Simulation summary

crystal  symmetry  case  theory  work function [eV]
CuBiOTe  P4/nmm, #129  (201) face  DFT-PBEsol  3.69
Ti3Hf2BN4  C2/m, #12  (010) face  DFT-r2SCAN  2.95
intermetallic Ti5CuBi3  P6_3/mcm, #193  (0001) face  r²SCAN+rVV10  3.54
Fe2TiGa  Fm-3m  (110) surface  DFT-r2SCAN  4.35
Nb2Mo  I4/mmm  (213) surface  DFT-r2SCAN  3.81
YAl2Si2  P-3m1  (0001) surface  DFT-r2SCAN  4.20
Fe10AlB3  Fm-3m  (111) surface  DFT-r2SCAN  4.06
Ni3FeS4 (nickel iron sulfide)  P-43m, #215  (110) face  DFT-r2SCAN  5.53